Simulation summary

According to LDA, a two-dimensional (2D) nanosheet of GeBi$_2$SeTe$_3$ (2L, parallel, top-layer Se over bottom-layer Bi) (remark: doubtful) has a vacuum work function of 4.40 eV. According to rev-vdW-DF2, a two-dimensional (2D) nanosheet of Ge$_2$SbScSe$_5$ (2L, parallel, top-layer Se over bottom-layer Sb) (remark: doubtful) has a vacuum work function of 4.26 eV.